{"formula": "La-doped polar orthorhombic HfO₂ (Pca2₁) with La on 12.5% of cation sites and charge-compensating vacancies on 3.12% of O sites", "case": "(001) film, equibiaxial strain -2%, one SQS realization, cell contents Hf₂₈La₄O₆₂", "xc": "r2SCAN+rVV10", "remark": "the polar phase is strongly distorted", "mean La charge state from Bader partitioning, positive for electron loss [e]": 2.14, "mean Hf charge state from Bader partitioning, positive for electron loss [e]": 2.71, "mean O charge state from Bader partitioning, positive for electron loss [e]": -1.36}
{"formula": "hydroxylated monoclinic ZrO2(-111), with 4.5 bridging OH per nm²", "case": "reaction MoCl5 → MoCl4* + Cl* at a full inhibitor layer of acetylacetone (enol) (bound by Hacac + OH* → C5H7O2* + H2O; 3.0 per nm²), 1.33 nm² cell", "xc": "r2SCAN+rVV10", "remark": "an unconfirmed saddle", "d(Mo–O) of the reacting pair at the TS [angstrom]": 1.74, "d(Cl–Zr) of the reacting pair at the TS [angstrom]": 2.63, "d(Mo–Cl) of the reacting pair at the TS [angstrom]": 3.07}
{"formula": "Al substituting for Ru in amorphous Ru₅₀Zr₅₀", "case": "unweighted average over sites", "xc": "DFT (r2SCAN)", "remark": "not checked against measurements; a learned potential made the glass", "substitutional energy with respect to bulk aluminum and bulk ruthenium [eV]": -0.47}
{"formula": "In-Ga-Zn oxide (amorphous, 2:3:1 metal atomic ratio)", "case": "O atom (bonded to 1 In and 2 Ga; 2.95 Å from the defect) at an O vacancy holding one H (charge -1; as H on metal; the missing O was bonded to 1 In, 2 Ga and 1 Zn; nearest metals Zn at 1.5 Å, Ga at 1.8 Å, Ga at 2.1 Å, Zn at 2.6 Å and In at 3.6 Å)", "xc": "HSE06 on r2SCAN geometries", "remark": "such values missed their lab check; a learned potential made the glass; metals trap two of the electrons, and in HSE06 such forms are almost never as stable as charge +1", "electric quadrupole coupling constant C_Q of the O-17 nucleus [MHz]": 3.35}
{"formula": "interfacial Mn in the Cu(111)/bcc-Ta(110) coincidence-lattice supercell", "case": "interfacial solute density of one atom per 0.78 nm², 14:10 surface cells in coincidence at 10.2°, tantalum layer strained by 3.1% and -2.7%", "xc": "RPBE", "remark": "the same calculation in r2SCAN missed its lab check; an idealized interface, with no sites tried inside the Ta; the conductor would break within itself first", "ΔW_sep per solute atom (Rice-Wang), solute on the Ta fracture surface, negative for embrittlement [eV]": 0.27}
{"formula": "bare (0001) face of beta-Si₃N₄", "case": "surface Si atom (bonded to 3 N, and to C of the adsorbate; 0.2 Å below the adsorbate-free surface's top heavy atom) beside intact adsorbed InMe3, at a coverage of 0.67/nm²", "xc": "PBEsol ΔSCF on r2SCAN+rVV10 geometries", "remark": "its lab check passed, but had no case like this; the surface is metastable, as it has a lower form; partly dissociated, with a bond stretched by over 18%; at best metastable, as a reacted form is lower", "silicon 2p3/2 ionisation energy referred to the adsorbate-free surface's vacuum level after calibration against a single measured line [eV]": 106.04, "Si 2p3/2 binding energy shift relative to the substrate peak [eV]": -0.69}
{"formula": "Al(CH₃)F adsorbate on Mo(111)", "xc": "r2SCAN+rVV10//rev-vdW-DF2", "remark": "the same calculation in rev-vdW-DF2 missed its lab check; some starts fell apart, so it may be short-lived", "formation energy relative to Al(s), CH₄(g), HF(g) and H₂(g) [eV]": -3.36}
{"formula": "two-atom system of uncharged Sn and Bi in free space", "case": "head-on approach along the lowest potential curve found, at the stated c.m. energy", "xc": "scalar-relativistic PBE0", "remark": "not checked against measurements", "apsis of the collision at 300 eV [angstrom]": 1.044, "apsis of the collision at 1000 eV [angstrom]": 0.782, "apsis of the collision at 3000 eV [angstrom]": 0.574}
{"formula": "ferroelectric orthorhombic HfO₂", "case": "substitutional C impurity at the Hf site", "xc": "DD-RSH-CAM", "minimum C–O interatomic distance in charge state +1 [angstrom]": 1.26, "C displacement from the ideal lattice site, charge state +1 [angstrom]": 1.28, "minimum C–O interatomic distance in charge state 0 [angstrom]": 1.26, "C displacement from the ideal lattice site, charge state 0 [angstrom]": 1.28, "minimum C–O interatomic distance in charge state -2 [angstrom]": 1.28, "C displacement from the ideal lattice site, charge state -2 [angstrom]": 1.63}
{"formula": "gaseous YCl3(OH2)", "case": "name: aquatrichloroyttrium", "xc": "ωB97M-V without VV10//ωB97X-D3(BJ)", "remark": "not checked against measurements", "electronic contribution to the mean static polarizability [Å^3]": 13.0}
{"formula": "S at the coincidence boundary between Cu (001) and TiN (001)", "case": "on the most loosely packed Cu site, 0.83 nm²/solute, 13:9 matched surface cells, rotated 33.7°, TiN strained by 1.5%/1.5%", "xc": "DFT (r2SCAN)", "remark": "not checked against measurements; an idealized interface, with no sites tried inside the TiN; the solute relaxes over 1 Å off that site", "segregation energy relative to a substitutional site in bulk Cu (negative = favorable segregation) [eV]": -0.89}
{"formula": "bare W(110)", "case": "reaction [S]* + Ru(EtCp)2 → EtCp* + [S]Ru(EtCp)* (Ru(EtCp)2 = bis(ethylcyclopentadienyl)ruthenium) at a full inhibitor layer of butanethiol (bound by BuSH → C4H9* + S* + ½ H2; 2.7 per nm²), 1.48 nm² cell", "xc": "rev-vdW-DF2//r2SCAN+rVV10", "remark": "not checked against measurements; a product has no bond to the surface, and might desorb", "E(adsorbed products) − E(separated reactants) [eV]": 1.53}